the gas-phase reaction MoO2Br2 + Si(OSiH3)3 → MoOBr2 + Si(O)(OSiH3)3, second reactant: a molecular model of an E′ centre, which is a threefold Si with an unpaired electron; surface modeled: silica | collision-limit rate theory on PBE0-D3(BJ)//ωB97X-D3(BJ) (remark: not checked against measurements; no saddle was found, and the real rate may be far lower; the pair has a much lower bound form, so the molecule may stay on the site instead; the pair may be trapped as a complex) | log10 of an upper limit on the rate constant (cm³ molecule⁻¹ s⁻¹) at 100 °C in the high-pressure limit -20.7 | log10 of an upper limit on the rate constant (cm³ molecule⁻¹ s⁻¹) at 200 °C in the high-pressure limit -18.0 | log10 of an upper limit on the rate constant (cm³ molecule⁻¹ s⁻¹) at 300 °C in the high-pressure limit -16.3 | log10 of an upper limit on the rate constant (cm³ molecule⁻¹ s⁻¹) at 400 °C in the high-pressure limit -15.1